First-principles data

orthorhombic Sr2InGaO5 [Ima2] / rMS-RPBEl / theoretical energy gap: 1.90 eV